DFT results

SG4 predicts that Hf2WAl3 (space group R-3m) (-1.5% [0001] uniaxial strain) has a computed Eg of 0.00 eV.